Calculated properties

Formula & Symmetry & Method & Remark & Mixing enthalpy with respect to P$\bar{4}$3m Cs$_4$NBr and P$\bar{4}$3m Cs$_4$NCl [meV/atom] \\
\hline
ordered Cs$_4$NBr$_{0.5}$Cl$_{0.5}$ & F$\bar{4}$3m & r²SCAN & doubtful: the cell and its end members may not have kept one structure & 1.731 \\